Simulation summary

Compound, Space group, Case, Functional, Remark, Result
WTaMoNi5, Cm, -, vdW-DF-C09, -, average DOS within approximately ±0.2 eV of the Fermi level 1.067 states/eV per atom
Sr2AuZn3, Imm2, -, r²SCAN, -, average DOS within approximately ±0.2 eV of the Fermi level 0.628 states/eV per atom
ZrFeSb, P6_3mc, -, SCAN+rVV10, -, average DOS within approximately ±0.2 eV of the Fermi level 0.408 states/eV per atom; spin polarization near the Fermi level -14.66 %; maximum spin magnetic moment on a single atom 1.922 μ_B
Hf2NbGe2, P4/mbm, on the lattice of Ti2NbGe2, r²SCAN, -, average DOS within approximately ±0.2 eV of the Fermi level 0.371 states/eV per atom
AuCu2GaS4, I-42m, -2% biaxial strain in the (001) plane, HSE06, -, average DOS within approximately ±0.2 eV of the Fermi level 0.512 states/eV per atom
MgYAg2, P4/mmm, -, r²SCAN, -, average DOS within approximately ±0.2 eV of the Fermi level 0.538 states/eV per atom; mean Fermi velocity ⟨v_F⟩ 6.253 10⁵ m/s; G_H 25.31 GPa; VRH-averaged elastic modulus E 67.44 GPa; C11 81.40 GPa; C12 54.18 GPa
Hf2ZrSe4Te2, P-3m1, -, LDA, -, average DOS within approximately ±0.2 eV of the Fermi level 0.206 states/eV per atom
Ti2Se3, P21/m, -, r²SCAN+rVV10, "doubtful: the average over energy may be far from the value at the Fermi level itself, and can even change the other way", average DOS within approximately ±0.2 eV of the Fermi level 0.424 states/eV per atom
ordered ScInSe1.5Te1.5, Pm, at 4 GPa, OFR2, -, average DOS within approximately ±0.2 eV of the Fermi level 0.264 states/eV per atom
Nb5Ir4Pd, P4/mmm, -, MS0, -, average DOS within approximately ±0.2 eV of the Fermi level 0.785 states/eV per atom
TiSnS2Se2, Cm, -, TM, -, average DOS within approximately ±0.2 eV of the Fermi level 0.220 states/eV per atom
Ru2B3, P63/mmc, +3.38% shear strain between [11-20] and [0001], LDA, -, average DOS within approximately ±0.2 eV of the Fermi level 0.210 states/eV per atom